DFT results

- orthorhombic VWB2 in Pmc2_1: r²SCAN spectral reflectance R(λ) at 450 nm 47 %, spectral reflectance R(λ) at 550 nm 52 %, spectral reflectance R(λ) at 633 nm 56 %, spectral reflectance R(λ) at 650 nm 56 %
- orthorhombic Rh2Ge in Pnma: r²SCAN spectral reflectance R(λ) at 450 nm 54 %, spectral reflectance R(λ) at 550 nm 56 %, spectral reflectance R(λ) at 633 nm 60 %, spectral reflectance R(λ) at 650 nm 60 %
- hexagonal Mg3Hg in P6_3/mmc: r²SCAN spectral reflectance R(λ) at 450 nm 77 %, spectral reflectance R(λ) at 550 nm 75 %, spectral reflectance R(λ) at 633 nm 74 %, spectral reflectance R(λ) at 650 nm 73 %
- tetragonal GdFe2B2 in I4/mmm: r²SCAN spectral reflectance R(λ) at 450 nm 46 %, spectral reflectance R(λ) at 550 nm 44 %, spectral reflectance R(λ) at 633 nm 52 %, spectral reflectance R(λ) at 650 nm 53 %
- tetragonal Y5AgSi2 in I4/mcm: r²SCAN spectral reflectance R(λ) at 450 nm 38 %, spectral reflectance R(λ) at 550 nm 47 %, spectral reflectance R(λ) at 633 nm 50 %, spectral reflectance R(λ) at 650 nm 52 %
- orthorhombic Rh2Cd5 in Pbam: r²SCAN spectral reflectance R(λ) at 450 nm 39 %, spectral reflectance R(λ) at 550 nm 42 %, spectral reflectance R(λ) at 633 nm 50 %, spectral reflectance R(λ) at 650 nm 52 %
- tetragonal Ta4Nb4Rh in I4/mmm: r²SCAN spectral reflectance R(λ) at 450 nm 56 %, spectral reflectance R(λ) at 550 nm 61 %, spectral reflectance R(λ) at 633 nm 66 %, spectral reflectance R(λ) at 650 nm 67 %
- tetragonal V2FeRu3 in P4/mmm: r²SCAN spectral reflectance R(λ) at 450 nm 63 %, spectral reflectance R(λ) at 550 nm 63 %, spectral reflectance R(λ) at 633 nm 59 %, spectral reflectance R(λ) at 650 nm 59 %
- La5ScAg4 in P4/mmm: r²SCAN spectral reflectance R(λ) at 450 nm 49 %, spectral reflectance R(λ) at 550 nm 53 %, spectral reflectance R(λ) at 633 nm 53 %, spectral reflectance R(λ) at 650 nm 54 %
- stannite Cu2HgGeTe4 in I-42m: r2SCAN+rVV10 spectral reflectance R(λ) at 450 nm 35 %, spectral reflectance R(λ) at 550 nm 32 %, spectral reflectance R(λ) at 633 nm 35 %, spectral reflectance R(λ) at 650 nm 34 %
- tetragonal SrMgBi2 in I4/mmm: r2SCAN+rVV10 spectral reflectance R(λ) at 450 nm 44 %, spectral reflectance R(λ) at 550 nm 32 %, spectral reflectance R(λ) at 633 nm 24 %, spectral reflectance R(λ) at 650 nm 23 %
- monoclinic SnSbSe4 in P2/m: r2SCAN+rVV10 spectral reflectance R(λ) at 450 nm 33 %, spectral reflectance R(λ) at 550 nm 34 %, spectral reflectance R(λ) at 633 nm 31 %, spectral reflectance R(λ) at 650 nm 31 %
- La5Al2Ge2 in Cmce: r²SCAN spectral reflectance R(λ) at 450 nm 49 %, spectral reflectance R(λ) at 550 nm 50 %, spectral reflectance R(λ) at 633 nm 50 %, spectral reflectance R(λ) at 650 nm 50 %
- tetragonal Pt2CuGe in P4/mmm: r²SCAN spectral reflectance R(λ) at 450 nm 56 %, spectral reflectance R(λ) at 550 nm 50 %, spectral reflectance R(λ) at 633 nm 51 %, spectral reflectance R(λ) at 650 nm 51 %
- Ta2WRh9 in P4/mmm: r²SCAN spectral reflectance R(λ) at 450 nm 65 %, spectral reflectance R(λ) at 550 nm 64 %, spectral reflectance R(λ) at 633 nm 63 %, spectral reflectance R(λ) at 650 nm 63 %
- rhombohedral Y2Ni5Zn12 in R-3m: r²SCAN spectral reflectance R(λ) at 450 nm 52 %, spectral reflectance R(λ) at 550 nm 56 %, spectral reflectance R(λ) at 633 nm 62 %, spectral reflectance R(λ) at 650 nm 63 %